Q: What does PBEsol give for La<sub>2</sub>P<sub>3</sub>Pd<sub>6</sub> (P-62m)?
A: The bulk modulus B is 141 GPa.

Task: estimate the r2SCAN result for Ge<sub>2</sub>Pd<sub>3</sub> (Cmcm).
Answer: bulk modulus B 151 GPa